Calculated properties

AlB6N4P3 [R3m], (0001) in-plane biaxial strain of +1.5%
functional: DFT (r2SCAN)
strain energy per atom: 6.415 meV atom⁻¹
average in-plane stress (tensile positive): 7.396 GPa